First-principles data

Q: What does r²SCAN give for Ti2Nb2CuZn (P4mm)?
A: The density is 7.15 g/cm³, the cohesive energy is 4.68 eV/atom and the states at Fermi level is 0.852 per eV per atom.

Q: What does r²SCAN+rVV10 give for Cs2K2Pt2B (I4/mmm)?
A: The density is 3.95 g/cm³, the energy above competing phases is 52 meV/atom, the cohesive energy is 3.28 eV/atom and the states at Fermi level is 0.43 per eV per atom.

Q: What does r²SCAN+rVV10 give for EuCd2Sb2 (P-3m1)?
A: The density is 7.04 g/cm³, the energy above competing phases is -48 meV/atom, the cohesive energy is 2.75 eV/atom and the states at Fermi level is 0.07 per eV per atom.

Q: What does r²SCAN give for K7LiSc8Cl16F16 (Fmm2) (no spin)?
A: The density is 2.38 g/cm³ and the cohesive energy is 4.74 eV/atom.

Q: What does r²SCAN give for K2YNpO6 (Fm-3m)?
A: The density is 5.37 g/cm³, the energy above competing phases is 10 meV/atom and the cohesive energy is 5.59 eV/atom.

Task: estimate the r²SCAN+rVV10 result for Ca3NCl3 (Pm-3m).
Answer: density 2.61 g/cm³, energy above competing phases 159 meV/atom and cohesive energy 4.32 eV/atom

Q: What does PBE give for CaPt (Pm-3m)?
A: The density is 9.16 g/cm³, the energy above competing phases is 40 meV/atom, the cohesive energy is 4.57 eV/atom and the states at Fermi level is 0.29 per eV per atom.

Q: What does r²SCAN give for BaLa2ZnO5 (I4/mcm)?
A: The density is 6.74 g/cm³, the energy above competing phases is -18 meV/atom and the cohesive energy is 5.91 eV/atom.

Task: estimate the PBEsol result for CaZnF4 (I41/a).
Answer: density 3.98 g/cm³

Task: estimate the r²SCAN+rVV10 result for Pd2Ag4Au3 (C2/m).
Answer: density 13.86 g/cm³, energy above competing phases 12 meV/atom, cohesive energy 3.77 eV/atom and states at Fermi level 0.29 per eV per atom

Q: What does r²SCAN give for GdNiGe3 (Cmmm)?
A: The density is 7.97 g/cm³, the energy above competing phases is -6 meV/atom, the cohesive energy is 4.66 eV/atom and the states at Fermi level is 0.24 per eV per atom.

Task: estimate the r²SCAN+D4 result for aluminum oxide bromide (Pmmn).
Answer: density 4.12 g/cm³ and energy above competing phases 53 meV/atom